Computed values

hawleyite (cadmium sulphide) by HSE => calculated energy gap 2.14 eV; vs measured: band gap = 2.4 eV (zincblende, 300 K, direct)
HfRb<sub>2</sub>O<sub>3</sub> in Cmcm, orthorhombic by HSE06+D3 => formation enthalpy -2.62 eV per atom
ordered Hg<sub>0.5</sub>Cd<sub>0.5</sub>AsP in C222, orthorhombic by r²SCAN+rVV10 => calculated energy gap 0.40 eV
ordered K<sub>0.5</sub>Na<sub>0.5</sub>SbSe<sub>2</sub> in P2/c, monoclinic by r²SCAN+rVV10 => magnetic moment per atom 0.00 μB per atom
Sn<sub>3</sub>AgPt<sub>2</sub>Th<sub>2</sub>Tm in P3m1, trigonal by HSE (remark: 4f levels left out) => calculated energy gap 0.55 eV
TaAu<sub>3</sub>Te<sub>4</sub> in P-43m, cubic, temperature: 300 by Boltzmann equation in r²SCAN+rVV10 => average κ<sub>L</sub> at room temperature (BTE, r2SCAN) 1.81 W/(m K), lattice thermal conductivity along the least conductive direction at room temperature (BTE, r2SCAN) 1.81 W/(m K), max-to-min anisotropy ratio of the phonon thermal conductivity at room temperature from r²SCAN BTE calculations 1.00, mean relative phonon linewidth at room temperature (BTE, r2SCAN) 3.00 %, off-diagonal fraction κ<sub>OD</sub>/κ<sub>L</sub> at room temperature (BTE, r2SCAN) 3.00 %
GaBeAsTe in Pmn2<sub>1</sub>, orthorhombic by a fit to the RPA's screening (on r²SCAN's bands) => inverse screening length 1.20 Å⁻¹
Ga<sub>4</sub>HgP<sub>4</sub>Se in R3m, rhombohedral, (11-20) slab by r²SCAN => surface energy 0.66 J m⁻²
Pt<sub>3</sub>Si<sub>4</sub> in Pnma, orthorhombic by r²SCAN => magnetic moment per atom 0.00 μB per atom
RuSn<sub>3</sub>S<sub>4</sub> in P6<sub>3</sub>mc, hexagonal by r²SCAN => density 4.78 g/cm³, energy of cohesion 3.98 eV per atom
zinc-blende beryllium sulfide by HSE => calculated energy gap 4.08 eV; vs measured: band gap = 5.5 eV
ReMo<sub>5</sub>TbSe<sub>2</sub>S<sub>6</sub> in P1, triclinic by r²SCAN => B<sub>0</sub> 84 GPa
Zn<sub>2</sub>Cu<sub>2</sub>SiS<sub>2</sub>Cl<sub>2</sub> in I-4m2, tetragonal by HSE => calculated direct band gap 2.69 eV, density 3.78 g/cm³, signed distance to the hull of all other phases (positive above) 226 meV/atom
K2ZnMo2O8 in P-4 by HSE => calculated direct band gap 5.51 eV
Zr3BeB5 in P2/m by r²SCAN => B<sub>0</sub> 219 GPa
Ba7PbMn6O20 in Cm by r²SCAN => density 6.38 g/cm³, signed distance to the hull of all other phases (positive above) 25 meV/atom, energy of cohesion 5.28 eV per atom
Mg2HgS3 in Fdd2 by phonons at Γ and the response to a field (r²SCAN) => static dielectric constant ε<sub>s</sub> (AMSET input) 9.4, effective PO phonon energy ħω_PO 29 meV
In<sub>2</sub>PdIr in Fm-3m, cubic by r²SCAN+rVV10 => volume 16.9 Å3/atom
SnPbZn<sub>12</sub>Nd<sub>4</sub>Ge<sub>4</sub> in Pmm2, orthorhombic by r²SCAN => density 7.58 g/cm³, signed distance to the hull of all other phases (positive above) 80 meV/atom, electronic density of states at the Fermi level N(E<sub>F</sub>) 0.27 per eV per atom
NaCuO in C2/m by r²SCAN => calculated energy gap 1.30 eV
Zr<sub>5</sub>Pb<sub>10</sub>Ba<sub>6</sub>O<sub>16</sub>Se<sub>4</sub>S<sub>6</sub> in I4/mmm, tetragonal by Meep, on r²SCAN with the gap of HSE06 => wire-grid PER at 365 nm 39.9 dB, transmission of the wire grid at 365 nm 63 %
ordered Sn<sub>0.25</sub>Ge<sub>0.25</sub>Si<sub>0.5</sub> in I-42d, tetragonal, (1 0 5) slab by r²SCAN (remark: may be polar) => surface energy 1.20 J m⁻²
ordered InGeSiAs<sub>0.25</sub>P<sub>0.75</sub> in Cm, monoclinic by r²SCAN => ε<sub>∞</sub> (r2SCAN) 12.13
FeCrO3 in R3c, temperature: 300 by Boltzmann equation in PET-OMat, on a structure that the potential relaxed and DFT didn't (remark: without scattering by spins) => MLIP-based phonon thermal conductivity in the b direction at room temperature from Boltzmann transport theory 19.28 W/(m K), lattice thermal conductivity κ<sub>L</sub> in the c direction at room temperature from the phonon BTE with a machine learning interatomic potential 20.95 W/(m K)
Sc(C2H3O3N2)(OH)F in P21 by HSE (remark: without LO-TO splitting) => highest-frequency Γ mode without LO–TO splitting 3752 cm-1
NiSrH<sub>3</sub> in Cmcm, orthorhombic by r²SCAN => magnetic moment per atom 0.00 μB per atom
ordered InSb<sub>0.5</sub>As<sub>0.5</sub> in P-4m2, tetragonal, (1 1 2) slab by r²SCAN+rVV10 => surface energy 0.58 J m⁻²
NbMgN<sub>2</sub> in I4<sub>1</sub>/amd, tetragonal by r²SCAN => optical transmission window width above the lowest-energy plasmon 0.00 eV, hyperbolic bandwidth 1.09 eV, C* 22, CIE 1976 lightness (L*) 59, CIE a* 22, CIELAB b* 5
Tl2Hg5Te8 in I-4m2 by r²SCAN+rVV10 => B<sub>0</sub> 33 GPa
ordered Zn<sub>2</sub>Ga<sub>0.5</sub>Al<sub>0.5</sub> in P-6m2, hexagonal by r²SCAN => magnetic moment per atom 0.00 μB per atom
2H-LiNbS2 in P63/mmc by HSE => calculated direct band gap 1.99 eV
AlOsLiH<sub>6</sub> in R3, rhombohedral by HSE => formation enthalpy -0.27 eV per atom